DFT results

- MgSnI4Br2, atomically thin sheet: DFT-PBE (remark: doubtful: the cell and its end members may not have kept one structure) ΔE_mix vs. isostructural 2D MgSnBr6 and 2D MgSnI6 2.371 meV atom⁻¹